Calculated properties

| formula | case | method | ²⁷Al quadrupolar coupling constant [MHz] | quadrupole asymmetry parameter | spin-up minus spin-down electron count in the atom's Voronoi cell [electrons] | s-orbital spin population in the atom's PAW sphere [electrons] |
|---|---|---|---|---|---|---|
| AlN (aluminum nitride) | Co-for-Al substitution (Co_Al), charge -2, spin 1, about C1 symmetry, nucleus: Al with 4 N at 1.81 to 1.92 Å, 3.15 Å from the atom with the most spin | HSE06 hybrid DFT | -7.19 | 0.20 | -0.002 | 0.001 |